Simulation summary

| formula | case | method | remark | initial-state O 1s binding-energy shift (relative to its element's mean in the defect-free film) [eV] | initial-state O 1s binding-energy shift (relative to the same atom without the defect) [eV] |
|---|---|---|---|---|---|
| gallium zinc oxide (amorphous, 1 Ga per 2 Zn) | O atom (of a hydroxyl; neighbours Ga at 1.88 Å (which has 4 O), Zn at 1.99 Å (4 O); H at 0.989 Å; 0.99 Å from the defect) at interstitial H (charge +1; as a hydroxyl; nearest metals Ga at 2.4 Å, Zn at 2.4 Å, Zn at 2.4 Å, Zn at 2.7 Å and Zn at 2.9 Å) | r²SCAN | not checked against measurements; a learned potential made the glass; includes a lasting rearrangement of the glass; without the cell's charged background, about 0.2 eV higher per unit of positive charge; with the core hole its sign may differ | 0.48 | 0.80 |
| amorphous 3:2:1 indium-gallium-zinc oxide | O atom (bonded to 1 In and 2 Ga; 3.34 Å from the defect) at an O vacancy holding one H (charge -1; as H on metal; the missing O was bonded to 2 In and 2 Ga; nearest metals Ga at 2.0 Å, In at 2.1 Å, In at 2.2 Å, Ga at 2.2 Å and In at 3.5 Å) | r²SCAN | not checked against measurements; a learned potential made the glass; metals trap two of the electrons, and in HSE06 such forms are almost never as stable as charge +1; without the cell's charged background, about 0.2 eV higher per unit of positive charge; with the core hole its sign may differ | -0.06 | 0.10 |
| amorphous 10:1:1 indium-gallium-zinc oxide | O atom (bonded to 4 In; 2.72 Å from the defect) at an O vacancy (charge 0; the missing O was bonded to 4 In; nearest metals In at 1.9 Å, In at 2.1 Å, In at 2.3 Å, In at 2.3 Å and In at 3.4 Å) | r²SCAN | not checked against measurements; a learned potential made the glass; with the core hole its sign may differ | -0.01 | 0.14 |
| amorphous 1:4:1 indium-gallium-zinc oxide | O atom (bonded to 1 In and 2 Ga; to 1 In, 2 Ga and 1 Zn without the defect; 3.45 Å from the defect) at interstitial H (charge -1; as a hydroxyl; nearest metals Ga at 2.4 Å, In at 2.4 Å, Ga at 2.6 Å, Ga at 2.7 Å and Ga at 3.3 Å) | r²SCAN | not checked against measurements; a learned potential made the glass; metals trap two of the electrons, and in HSE06 such forms are almost never as stable as charge +1; includes a lasting rearrangement of the glass; without the cell's charged background, about 0.2 eV higher per unit of positive charge; with the core hole its sign may differ | 0.39 | 0.10 |